r²SCAN+rVV10 run on Cs2NaGaAs2 (Ibam) finished: E_form = -0.68 eV/atom
r²SCAN run on BBeGa2Th (#107) finished: E_form = -0.22 eV/atom
optB86b-vdW run on Bi2MgTe4 (#166) finished: E_form = -0.40 eV/atom
r²SCAN+rVV10 run on LiReO4 (lithium rhenate(VII)) (#13) finished: E_form = -1.98 eV/atom; vs experiment: LiReO4 (phase not stated): formation enthalpy = -1060.4 kJ/mol (298.15 K)